Calculations on a neutral As$_{\mathrm{Al}}$ center (site 7 of 7) in Al$_{7}$P$_{4}$As$_{2}$Sb in R3m, #160 (56-atom cell, from the pure elements) with GGA-PBEsol yield an E$_{form}$ of 2.25 eV.